Simulation summary

| Compound | Symmetry | Case | Functional | Remark | ∫(ρ↑ − ρ↓) dV over the atom's Voronoi cell [electrons] |
|---|---|---|---|---|---|
| diamond cubic silicon | Fd-3m, #227 | Ga-Zn pair (Ga_Si–Zn_Si), charge 0, spin 1/2, about Cs symmetry, nucleus: Si with 3 Si at 2.32 to 2.36 Å and 1 Zn at 2.39 Å, with the most spin, mean of 2 alike | PBEsol on HSE06 geometries | probably depends on the cell's size | 0.084 |